Calculated properties

crystal; method; remark; Allen–Feldman (AF) thermal conductivity at T = 300 K [W/mK]; 300 K thermal diffusivity [mm²/s]
amorphous In71Ge29 oxide; r²SCAN+rVV10; "a learned potential made the glass; this method failed its lab check; its conductivities tend to be low"; 0.715; 0.294
amorphous zinc tin oxide (Sn/(Zn+Sn) = 0.35); r²SCAN+rVV10; "a learned potential made the glass; this method failed its lab check; its conductivities tend to be low"; 0.816; 0.308
amorphous Bi46Ga40Te14 oxide; r²SCAN+rVV10; "a learned potential made the glass; this method failed its lab check; its conductivities tend to be low"; 0.479; 0.231
a-Nb0.55Si0.45Ox; r²SCAN+rVV10; "a learned potential made the glass; the cells have voids; this method failed its lab check; its conductivities tend to be low"; 0.691; 0.381
a-La0.41Si0.4Zr0.19Ox; r²SCAN+rVV10; "a learned potential made the glass; this method failed its lab check; its conductivities tend to be low"; 0.657; 0.311
amorphous silicon-carbon (42 at.% Si and 58 at.% C, mass density 2.582 g cm⁻³); r²SCAN+rVV10; "a learned potential made the glass; this method failed its lab check; its conductivities tend to be low"; 1.22; 0.611
a-La0.58Ba0.42Ox; r²SCAN+rVV10; "a learned potential made the glass; this method failed its lab check; its conductivities tend to be low"; 0.607; 0.332
a-Al0.84La0.08Si0.08Ox; r²SCAN+rVV10; "a learned potential made the glass; this method failed its lab check; its conductivities tend to be low"; 1.26; 0.533
a-Si0.84Ba0.16Ox; r²SCAN+rVV10; "a learned potential made the glass; this method failed its lab check; its conductivities tend to be low"; 0.732; 0.430
a-Ti0.38Nb0.29Si0.17Al0.16Ox; r²SCAN+rVV10; "a learned potential made the glass; this method failed its lab check; its conductivities tend to be low"; 0.953; 0.424
a-In0.67Mg0.19W0.14Ox; r²SCAN+rVV10; "a learned potential made the glass; this method failed its lab check; its conductivities tend to be low"; 0.747; 0.302
a-Ge0.4S0.33Te0.27; r²SCAN+rVV10; "a learned potential made the glass; this method failed its lab check; its conductivities tend to be low"; 0.161; 0.120
a-Si0.65Ge0.15B0.11La0.09Ox; r²SCAN+rVV10; "a learned potential made the glass; this method failed its lab check; its conductivities tend to be low"; 0.669; 0.389
a-Al0.51Si0.29Ca0.2Ox; r²SCAN+rVV10; "a learned potential made the glass; this method failed its lab check; its conductivities tend to be low"; 1.01; 0.475
a-Ga0.38Bi0.36Te0.26Ox; r²SCAN+rVV10; "a learned potential made the glass; this method failed its lab check; its conductivities tend to be low"; 0.520; 0.245
a-SiBNH (atomic ratio Si:B:N:H = 10:52:21:17, mass density 1.729 g cm⁻³); r²SCAN+rVV10; "a learned potential made the glass; this method failed its lab check; its conductivities tend to be low"; 0.759; 0.435
a-SiH (atomic ratio Si:H = 58:42, mass density 2.048 g cm⁻³); r²SCAN+rVV10; "a learned potential made the glass; this method failed its lab check; its conductivities tend to be low"; 0.530; 0.287
amorphous Al89La11 oxide; r²SCAN+rVV10; "a learned potential made the glass; this method failed its lab check; its conductivities tend to be low"; 1.26; 0.523
amorphous zirconium hafnium aluminum oxynitride (Zr0.69Hf0.24Al0.07O0.786N0.786); r²SCAN+rVV10; "a learned potential made the glass; this method failed its lab check; its conductivities tend to be low"; 0.893; 0.372
a-Si0.87Al0.13Ox; r²SCAN+rVV10; "a learned potential made the glass; the cells have voids; this method failed its lab check; its conductivities tend to be low"; 0.934; 0.551
a-Se0.78Si0.22; r²SCAN+rVV10; "a learned potential made the glass; this method failed its lab check; its conductivities tend to be low"; 0.135; 0.113
amorphous Hf90La10 oxide; r²SCAN+rVV10; "a learned potential made the glass; this method failed its lab check; its conductivities tend to be low"; 0.830; 0.334
a-S0.44Si0.24Ge0.16Se0.16; r²SCAN+rVV10; "a learned potential made the glass; this method failed its lab check; its conductivities tend to be low"; 0.198; 0.151
a-Se0.73Si0.16Te0.11; r²SCAN+rVV10; "a learned potential made the glass; this method failed its lab check; its conductivities tend to be low"; 0.130; 0.105
a-Te0.72Ge0.18Se0.1; r²SCAN+rVV10; "a learned potential made the glass; this method failed its lab check; its conductivities tend to be low"; 0.125; 0.109
a-Hf0.74Al0.17Si0.09Ox; r²SCAN+rVV10; "a learned potential made the glass; this method failed its lab check; its conductivities tend to be low"; 0.813; 0.326
a-Hf0.59Al0.41Ox; r²SCAN+rVV10; "a learned potential made the glass; this method failed its lab check; its conductivities tend to be low"; 0.905; 0.348
amorphous indium tungsten oxide (In0.88W0.12O1.68); r²SCAN+rVV10; "a learned potential made the glass; this method failed its lab check; its conductivities tend to be low"; 0.734; 0.301
a-Hf0.48Y0.26Al0.2Zr0.06Ox; r²SCAN+rVV10; "a learned potential made the glass; this method failed its lab check; its conductivities tend to be low"; 0.869; 0.349
a-Hf0.52Ta0.48Ox; r²SCAN+rVV10; "a learned potential made the glass; this method failed its lab check; its conductivities tend to be low"; 0.803; 0.329
a-Zn0.42Sn0.27W0.18Si0.13Ox; r²SCAN+rVV10; "a learned potential made the glass; this method failed its lab check; its conductivities tend to be low"; 0.610; 0.263
a-Al0.55Y0.4Zr0.05Ox; r²SCAN+rVV10; "a learned potential made the glass; this method failed its lab check; its conductivities tend to be low"; 1.01; 0.427